First-principles data

| Compound | Symmetry | Theory | Calculated band gap [eV] |
|---|---|---|---|
| CaCuAuSn₂ intermetallic | No. 13 | HSE | 0.00 |
| GaAl4BP6 | P3m1 | GGA-PBEsol | 0.88 |
| Rb₃RhClF₅ | No. 8 | vdW-DF-cx | 1.85 |
| RuAgCo₂Al₄ intermetallic | No. 139 | HSE | 0.00 |